DFT results

K6BeO4 (#186) by r2SCAN+rVV10 -> net magnetic moment 0.0 μB per atom
Ti3Mo2Si3 (#38) by r2SCAN+rVV10 (remark: the magnetic order is undecided) -> net magnetic moment 0.0 μB per atom
AgHgGaS3 (#8) by r²SCAN -> net magnetic moment 0.0 μB per atom
Nd11Ir4In9 (#65) by r²SCAN (remark: 4f moments left out) -> net magnetic moment 0.0 μB per atom
SrPt2InGe (P4/nmm) by r²SCAN -> net magnetic moment 0.0 μB per atom
Hf4VO8 (#12) by r2SCAN+U+rVV10 (remark: the magnetic order is undecided) -> net magnetic moment 0.2 μB per atom
hexagonal ZrRuAs by r2SCAN+rVV10 -> net magnetic moment 0.0 μB per atom
Sr2CuAl7 (#115) by r2SCAN+rVV10 -> net magnetic moment 0.0 μB per atom